When Fe2Si [I4/mmm] is calculated with WC, the DOS within ~0.2 eV of EF is 0.781 states/eV per atom, the Fermi velocity averaged over the Fermi surface is 2.812 10⁵ m/s, the electron spin polarization in an energy window around EF is 31.95 % and the largest local magnetic moment (spin contribution) is 1.127 μ_B.
We ran RPBE on a NiSi(001) slab [Pmmn] (14.0 Å slab) and found that its DOS within ~0.2 eV of EF is 0.429 states/eV per atom.
We ran DFT-PBEsol on a LiAlSi(001) slab [P4/nmm] (19.9 Å slab) and found that its DOS within ~0.2 eV of EF is 0.172 states/eV per atom.
We ran DFT-PBEsol on a Ti2HfCN2(010) slab [Imm2] (4.3 Å slab) and found that its DOS within ~0.2 eV of EF is 0.464 states/eV per atom.
When a (100) slab of TaAl3 (around 8 angstroms thick, outermost aluminum swapped out for gallium) is calculated with PW91, the DOS within ~0.2 eV of EF is 0.588 states/eV per atom.
When a RuNi(100) slab [C2/m] (4.2 Å slab) is calculated with DFT-PBEsol, the DOS within ~0.2 eV of EF is 1.736 states/eV per atom.
We ran PBE+SOC on MoReS4 [Pm] and found that its DOS within ~0.2 eV of EF is 0.469 states/eV per atom.
We ran DFT-PBEsol on a Fe2AsI(11-20) slab [P-6m2] (5.6 Å slab) (remark: doubtful) and found that its DOS within ~0.2 eV of EF is 0.662 states/eV per atom and its electron spin polarization in an energy window around EF is -46.15 %.
We ran DFT-PBE on NiCuZn2 [P4/mmm] and found that its DOS within ~0.2 eV of EF is 0.415 states/eV per atom and its Fermi velocity averaged over the Fermi surface is 6.772 10⁵ m/s.
When a Na2Zn(101) slab [I4/mcm] (6.7 Å slab) is calculated with PBE+D3(BJ) (remark: doubtful), the DOS within ~0.2 eV of EF is 0.518 states/eV per atom.
We ran DFT (LDA) on the (010) surface of ZrTi3N4 [C2/m] (7.7 Å film) and found that its DOS within ~0.2 eV of EF is 0.530 states/eV per atom.
When the (10-10) surface of 1T-RhTe2 [P-3m1] (10.2 Å film) is calculated with DFT-PBE (remark: doubtful), the DOS within ~0.2 eV of EF is 0.465 states/eV per atom.
When the (100) surface of FeNiB2 [Pmn21] (9.2 Å film) is calculated with DFT-PBE (remark: doubtful), the DOS within ~0.2 eV of EF is 0.484 states/eV per atom.
We ran r²SCAN+rVV10 on a LiMg2Ag(110) slab [Fm-3m] (4.7 Å slab) and found that its DOS within ~0.2 eV of EF is 0.548 states/eV per atom.
We ran WC on a (001) slab of LaSe (around 9 angstroms thick, outermost lanthanum swapped out for scandium) and found that its DOS within ~0.2 eV of EF is 0.667 states/eV per atom.
When a HfTiN2(110) slab [P4/mmm] (4.3 Å slab) is calculated with DFT (LDA), the DOS within ~0.2 eV of EF is 0.517 states/eV per atom.
When a W(111) slab [Pm-3n] (8.4 Å slab) is calculated with DFT-PBEsol, the DOS within ~0.2 eV of EF is 0.904 states/eV per atom.
We ran DFT-PBE on a Ta2NbC3(10-10) slab [P-3m1] (8.2 Å slab) and found that its DOS within ~0.2 eV of EF is 0.374 states/eV per atom.
When AgCuNiSn [F-43m] is calculated with DFT-PBE, the DOS within ~0.2 eV of EF is 0.416 states/eV per atom, the Fermi velocity averaged over the Fermi surface is 8.023 10⁵ m/s, the GH is 25.80 GPa, the aggregate Young's modulus Y (VRH) is 72.05 GPa, the elastic stiffness coefficient c11 is 124.2 GPa and the elastic stiffness coefficient c12 is 111.3 GPa.
We ran DFT-PBEsol on the (110) surface of rock-salt InN [Fm-3m] (9.8 Å film) and found that its DOS within ~0.2 eV of EF is 0.146 states/eV per atom.
When the (11-20) surface of delafossite PdCoO2 [R-3m] (8.4 Å film) is calculated with DFT-PBEsol, the DOS within ~0.2 eV of EF is 0.504 states/eV per atom.
When a sheet of TaPtS3Se [Pm] (2 layers) is calculated with DFT (LDA), the DOS within ~0.2 eV of EF is 0.601 states/eV per atom.
When a (001) film of NiS (about 14 Å thick, with Te for the outermost S) is calculated with DFT (r2SCAN), the DOS within ~0.2 eV of EF is 0.660 states/eV per atom.
We ran PBE+SOC on a (001) film of HfNi (about 10 Å thick, with Zr for the outermost Hf) and found that its DOS within ~0.2 eV of EF is 0.807 states/eV per atom.